According to r2SCAN+rVV10, a Re dopant on a Mn site in MnI₄ [P-1] (1/6 substitution) (remark: doubtful: the moment doesn't fit the electron count, so bands are partly filled on this k-mesh) has a theoretical gap between filled and empty levels of 0.000 eV.
According to GGA-PBEsol, In₃Ga₉Al₁₂GeAs₂₃ [Cm] has a theoretical gap between filled and empty levels of 0.000 eV.
At the HSE06 level, a Si dopant on an As site (site 3 of 6) in In₂Al₅As₆Sb [R3m] (Si doping level: 16.7%) (remark: doubtful: the moment doesn't fit the electron count, so bands are partly filled on this k-mesh) shows a theoretical gap between filled and empty levels of 0.000 eV, a net spin moment of the cell of 0.556 μB and a largest spin moment on one atom of 0.139 μB.
According to GGA-PBEsol, an I dopant on a S site in BeCu₂SiS₄ [I-42m] (1/20 substitution) has a theoretical gap between filled and empty levels of 0.243 eV.